Calculated properties

When the band of the bend of SiH bonded to Cl and two Si (mixed with the wag of SiH2 bonded to two Si; the lower in wavenumber of 2 such; one mode per cell) at the reacting site before the step Cl* + H* → HCl(g) (with one atom from each of two neighbouring top atoms that aren't dimerised (SiH-Cl and SiH-H); each site atom also has an outer H) on otherwise hydrogen-saturated 2×1 silicon (001) surface (simulation cell of 2.4 nm²) is calculated with rev-vdW-DF2 (remark: not checked against measurements), the IR intensity per cell from the dynamic dipole normal to the surface is 0.0 km/mol.

We ran rev-vdW-DF2 on the band of the skeletal bend at N bonded to two C and Si (mixed with the skeletal bend at Si bonded to two C, N and O; one mode per cell) at the reacting site after the step O-H* + SiMe2(NMe2)2 → O-SiMe2(NMe2)* + HNMe2 on α-cristobalite SiO2(101) with 4.9 single silanols per nm² (1.6 nm² cell) (remark: not checked against measurements; the product may have lower forms; less sure, as it couples to atoms that were held) and found that its IR intensity per cell from the dynamic dipole normal to the surface is 45 km/mol.